Simulation summary

HSE06@PBE gives a freestanding sheet of γ-InSe (space group R3m) (2L) an E_vac − E_VBM of 6.0 eV.
DFT-HSE06 predicts that a neutral Zn vacancy (next to 2 Ni and 8 Zn) in NiYZn11 (space group P-1) (26-atom cell, chemical potentials of the pure elements) (remark: doubtful: it includes the strain energy of another functional's geometry) has an E_form of 1.1 eV.
OFR2 gives C2NTa3 (space group Ama2) a density of states N(E) averaged over approximately EF ± 0.4 eV of 0.441 states/eV per atom.
DFT-r2SCAN gives a neutral Cu vacancy in CuGeSr (space group P4/nmm) (24-atom cell, chemical potentials of the pure elements) an E_form of 0.8 eV.
HSE12s+SOC predicts that the (100) surface plane of Al5AsSb4 (space group Imm2) (thickness t = 4.3 Å) has a calculated lowest direct band-gap energy E_dir of 2.043 eV.
HSE06+D3(BJ) predicts that neutral antisite Se on the Te sublattice (site 1 of 2) in Ga3InSe3Te (space group P1) (32-atom cell, chemical potentials of the pure elements) (remark: doubtful: it includes the strain energy of another functional's geometry) has an E_form of -0.5 eV.
DFT-HSE06 predicts that a neutral Ba vacancy in Ba2O8Zr3 (space group C2/m) (cell size N_atoms = 26) has a calculated maximum gap around the Fermi energy of 3.218 eV, a calculated energy gap between occupied and unoccupied states of 2.129 eV, a total spin moment ms of the cell of 2 μ_B and a largest local spin magnetic moment μ_spin of 0.712 μ_B.
DFT-PBEsol gives the (100) surface of Rb2CdF2Cl2 (space group I4/mmm) (4.6 Å film) a γ_surf of 0.2 J/m^2.
DFT-r2SCAN gives substitutional Au on the Y site in B6Y (space group Pm-3m) (1 of 4 replaced) a density of states N(E) averaged over approximately EF ± 0.4 eV of 0.120 states/eV per atom.
DFT-r2SCAN gives Rb2Li2SiO4 (space group P-1) an average volume per atom of 14 Å³/atom.
DFT (LDA) predicts that the (101) surface plane of IrZr2 (space group I4/mcm) (thickness t = 6.4 Å) (remark: doubtful: it includes the strain energy of another functional's geometry) has a γ_surf of 2.1 J/m^2.
DFT-r2SCAN predicts that a neutral Nb vacancy in Al2KNbO6 (space group C2/c) (cell size N_atoms = 40) has a mean radial displacement of the defect's first coordination shell (positive outward) of 0.462 Å and a maximum displacement of a host atom from its unrelaxed position of 1.130 Å.
DFT-r2SCAN predicts that the (110) surface of HfTi2AlN (space group Cmcm) (8.9 Å film) has a γ_surf of 2.4 J/m^2.
HISS gives the (101) surface of RaFAt (space group P4/nmm) (8.3 Å film) a calculated electronic band gap of 3.5 eV.
DFT-HSE06 predicts that Ba3Ge2NiO8 (space group P-3m1) has a calculated energy gap between occupied and unoccupied states of 5.025 eV and a largest local spin magnetic moment μ_spin of 1.786 μ_B.
DFT-r2SCAN predicts that the (11-20) surface plane of HKS (space group R3m) (thickness t = 9.8 Å) has an E_vac − E_VBM of 5.1 eV.